Within r²SCAN, InAs (F-43m) with Hg on 1.56% of the In sites (2.8×10²⁰ cm⁻³) (periodic array of neutral dopants, at the undoped r2SCAN+rVV10 lattice, no spin-orbit coupling) (remark: not checked against measurements) is found to have a depth of the Fermi level below the VBM (pristine host, same hole density, compensating jellium) of 0.115 eV.
GaAs (F-43m) with a substitutional tin concentration of 1.4×10²¹ cm⁻³ (6.25% of the arsenic sublattice) (periodic array of neutral dopants, at the undoped r2SCAN lattice, no spin-orbit coupling) was studied in HSE06 on r²SCAN geometries (remark: not checked against measurements), where its distance of the Fermi level below the top of the valence band when as many holes are added to the undoped host's rigid bands equals 0.354 eV and its N(E_F) of the undoped host with rigid bands at the same hole concentration equals 6.2e+21 per eV per cm³.
Si-doped AlAs (F-43m, 6.8×10²⁰ cm⁻³, 3.12% of As sites substituted) (periodic array of neutral dopants, at the undoped r2SCAN lattice, no spin-orbit coupling) was studied in HSE06 on r²SCAN geometries (remark: not checked against measurements), where its distance of the Fermi level below the top of the valence band when as many holes are added to the undoped host's rigid bands equals 0.150 eV and its N(E_F) of the undoped host with rigid bands at the same hole concentration equals 6.7e+21 per eV per cm³.
BAs (F-43m) with a substitutional beryllium concentration of 2.3×10²¹ cm⁻³ (6.25% of the boron sublattice) (periodic array of neutral dopants, at the undoped r2SCAN lattice, no spin-orbit coupling) was studied in r²SCAN (remark: not checked against measurements), where its depth of the Fermi level below the VBM (pristine host, same hole density, compensating jellium) equals 0.593 eV.
Within HSE06 on r²SCAN geometries, Be-doped SiGe (F-43m, 7.3×10²⁰ cm⁻³, 3.12% of Ge sites substituted) (ordered alloy, periodic array of neutral dopants, at the undoped r2SCAN lattice, no spin-orbit coupling) (remark: not checked against measurements) is found to have a distance of the Fermi level below the top of the valence band when as many holes are added to the undoped host's rigid bands of 0.446 eV and a N(E_F) of the undoped host with rigid bands at the same hole concentration of 5.4e+21 per eV per cm³.
Within r²SCAN, InAlP₂ (space group P-4m2) in which Mg replaces 6.25% of the Al atoms (6.8×10²⁰ cm⁻³) (ordered alloy, periodic array of neutral dopants, at the undoped r2SCAN lattice, no spin-orbit coupling) (remark: not checked against measurements) is found to have a depth of the Fermi level below the VBM (pristine host, same hole density, compensating jellium) of 0.211 eV.
γ-InSe (R3m) with P on 6.25% of the Se sites (1.1×10²¹ cm⁻³) (bulk layered crystal, periodic array of neutral dopants, site beside 3 In (in its layer's lower half, along z), at the undoped r2SCAN+rVV10 lattice, site symmetry 3m, no spin-orbit coupling) was studied in LAK on r²SCAN+rVV10 geometries (remark: not checked against measurements; another form is close in energy, and other methods may prefer it), where its E_V − E_F equals 0.332 eV and its conduction band edge energy measured from the Fermi level equals 1.348 eV.
Within LAK on r²SCAN geometries, ZnTe (F-43m) with As on 3.12% of the Te sites (5.6×10²⁰ cm⁻³) (periodic array of neutral dopants, at the undoped r2SCAN+rVV10 lattice, no spin-orbit coupling) (remark: not checked against measurements) is found to have an E_V − E_F of 0.153 eV and a conduction band edge energy measured from the Fermi level of 2.231 eV.
Within TASK on r²SCAN geometries, N-doped CdTe (F-43m, 2.3×10²⁰ cm⁻³, 1.56% of Te sites substituted) (periodic array of neutral dopants, at the undoped r2SCAN+rVV10 lattice, no spin-orbit coupling) (remark: not checked against measurements) is found to have an E_V − E_F of 0.075 eV and a conduction band edge energy measured from the Fermi level of 1.917 eV.
Be-doped BP (F-43m, 6.7×10²⁰ cm⁻³, 1.56% of B sites substituted) (periodic array of neutral dopants, at the undoped r2SCAN lattice, no spin-orbit coupling) was studied in TASK on r²SCAN geometries (remark: not checked against measurements), where its E_V − E_F equals 0.252 eV and its conduction band edge energy measured from the Fermi level equals 1.670 eV.
Be-doped SiGe (F-43m, 3.7×10²⁰ cm⁻³, 1.56% of Si sites substituted) (ordered alloy, periodic array of neutral dopants, at the undoped r2SCAN lattice, no spin-orbit coupling) was studied in TASK on r²SCAN geometries (remark: not checked against measurements), where its depth of the Fermi level below the VBM (pristine host, same hole density, compensating jellium) equals 0.329 eV.
Within r²SCAN, AlAs (F-43m) with Be on 1.56% of the Al sites (3.4×10²⁰ cm⁻³) (periodic array of neutral dopants, at the undoped r2SCAN lattice, no spin-orbit coupling) (remark: not checked against measurements) is found to have a depth of the Fermi level below the VBM (pristine host, same hole density, compensating jellium) of 0.090 eV.
Within r²SCAN, cubic BN (F-43m) containing 2.7×10²¹ cm⁻³ substitutional C on N sites (3.12% site fraction) (periodic array of neutral dopants, at the undoped r2SCAN lattice, site symmetry -43m, no spin-orbit coupling) (remark: not checked against measurements; another form is close in energy, and other methods may prefer it) is found to have an E_V − E_F of 0.259 eV and a conduction band edge energy measured from the Fermi level of 5.006 eV.
Within LAK on r²SCAN geometries, Mn-doped InP (F-43m, 6.1×10²⁰ cm⁻³, 3.12% of In sites substituted) (periodic array of neutral dopants, at the undoped r2SCAN+rVV10 lattice, site symmetry -43m, no spin-orbit coupling) (remark: not checked against measurements) is found to have a depth of the Fermi level below the VBM (pristine host, same hole density, compensating jellium) of 0.165 eV.
Within LAK on r²SCAN geometries, AlSb (F-43m) with a substitutional beryllium concentration of 1.1×10²¹ cm⁻³ (6.25% of the aluminum sublattice) (periodic array of neutral dopants, at the undoped r2SCAN+rVV10 lattice, no spin-orbit coupling) (remark: not checked against measurements) is found to have a depth of the Fermi level below the VBM (pristine host, same hole density, compensating jellium) of 0.280 eV.
Within LAK on r²SCAN geometries, SiGe (F-43m) with a substitutional magnesium concentration of 1.5×10²¹ cm⁻³ (6.25% of the silicon sublattice) (ordered alloy, periodic array of neutral dopants, at the undoped r2SCAN lattice, no spin-orbit coupling) (remark: not checked against measurements) is found to have a depth of the Fermi level below the VBM (pristine host, same hole density, compensating jellium) of 0.655 eV.
Within TASK on r²SCAN geometries, Ge:Zn (Fd-3m, [Zn] = 3.4×10²⁰ cm⁻³, 0.781% of Ge sites) (periodic array of neutral dopants, at the undoped r2SCAN lattice, no spin-orbit coupling, conduction band edge taken at L) (remark: not checked against measurements) is found to have a distance of the Fermi level below the top of the valence band when as many holes are added to the undoped host's rigid bands of 0.361 eV and a N(E_F) of the undoped host with rigid bands at the same hole concentration of 3.1e+21 per eV per cm³.
Si₃Ge (space group P-4m2) in which Zn replaces 2.08% of the Si atoms (7.5×10²⁰ cm⁻³) (ordered alloy, periodic array of neutral dopants, site beside 2 Si and 2 Ge, at the undoped r2SCAN lattice, site symmetry mm2, no spin-orbit coupling) was studied in HSE06 on r²SCAN geometries (remark: not checked against measurements; another form is close in energy, and other methods may prefer it), where its depth of the Fermi level below the VBM (pristine host, same hole density, compensating jellium) equals 0.446 eV.